Simulation summary

PET-MAD-S 1.6 (machine-learned potential) predicts that triclinic ordered KIBr0.5Cl0.5 (P1) has a frequency of the highest optical mode at Γ in the computed cell of 183.7 1/cm.

HISS predicts that arsenopyrite-type FeAsTe (-1% uniaxial strain along [010]) has a calculated minimum direct band gap of 1.807 eV, a strain energy of 1.394 meV atom⁻¹ and a σ_uniaxial (tensile > 0) of -2.554 GPa.

LDA gives KAsF6 (R-3) (-3% uniaxial strain along [0001]) a calculated band gap Eg of 4.7 eV.

optB88-vdW predicts that cubic cobalt digermanide (Fm-3m) has an enthalpy of formation of -0.1 eV per atom.

PET-MAD-S 1.6 (machine-learned potential) predicts that 2H delafossite copper aluminum oxide (at 12 GPa) has an average lattice thermal conductivity at 300 K of 84.72 W/m-K, a phonon thermal conductivity κph in the plane normal to c at 300 K of 84.99 W/m-K, a lattice thermal conductivity in the c direction at 300 K of 84.19 W/m-K and a κl,avg (300 K, no isotope scattering) of 86.66 W/m-K. As measured, CuAlO2 (delafossite, R-3m) at ambient pressure has a thermal conductivity of 3.5 W/(m K) (298 K, bulk material) and a thermal conductivity of 3.5 W/(m K) (298 K).

LDA gives Zr3FeRh2 (P4/mmm) (remark: doubtful: it includes the strain energy of another functional's geometry) an enthalpy of formation of -0.6 eV per atom.

EAM (force field) gives B2 PdAl (Pm-3m) (+2.4% biaxial strain in the (001) plane) (remark: without LO-TO splitting) a highest phonon wavenumber at q = 0 (without LO–TO splitting) of 245 1/cm.

PBEsol gives tetragonal Ra2AuInO4 (P4/mmm) (+0.75% biaxial strain in the (110) plane) (remark: without LO-TO splitting) a highest phonon wavenumber at q = 0 (without LO–TO splitting) of 622 1/cm.

rev-vdW-DF2 gives orthorhombic LiSi2P3 (Imm2) a compression modulus of 66 GPa.

r2SCAN+rVV10 predicts that monoclinic Pt2Si2SO5 (Cm) has an electron effective mass of 1.07 m₀.

rev-vdW-DF2 gives rhombohedral In4NP3 (R3m) (remark: doubtful: it includes the strain energy of another functional's geometry) an enthalpy of formation of 0.0 eV per atom.

r2SCAN gives trigonal ordered Sc0.5In0.5N (P-3m1) (remark: without LO-TO splitting) a highest phonon wavenumber at q = 0 (without LO–TO splitting) of 643 1/cm.

r2SCAN gives SrZrCu2Zn2 (P-3m1) (on the lattice of SrZrPt2Zn2) an average DOS within approximately ±0.2 eV of the Fermi level of 0.671 states/eV per atom, a directionally averaged bare plasma frequency of 4.241 eV, an ab-plane unscreened plasma frequency of 5.026 eV, a direction-averaged ρλ of 13.58 10⁻¹⁶ Ω m² and a basal-plane ρλ of 9.903 10⁻¹⁶ Ω m².

PBEsol gives GaAlAs2 (Pmm2) (remark: doubtful) a relative permittivity εr (electronic contribution, averaged over directions) of 11.40 and a polarization-averaged long-wavelength refractive index of 3.377.

HSE06 predicts that HfNiAs (P63/mmc) has a frequency of the lowest Γ-point optical mode (negative values denote imaginary frequencies) of 89.89 1/cm.

AM05 gives orthorhombic Ba2Sr3Pd (Immm) (-1.6% biaxial strain in the (001) plane) a calculated band gap Eg of 0.0 eV.